Calculated properties

Calculations on Al1 Co1 Cu1 Se4 (#91) (at 300 K) with r2SCAN yield a median MFP of heat-carrying phonons of 87 nm, a median heat-carrier speed of 2.3 km s⁻¹ and a median phonon lifetime (heat-carrying modes) of 36 ps. Calculations on Mg1 O4 Se1 (#64) (at 300 K) with r2SCAN yield a median MFP of heat-carrying phonons of 7.1 nm, a median heat-carrier speed of 3.0 km s⁻¹ and a median phonon lifetime (heat-carrying modes) of 2.3 ps.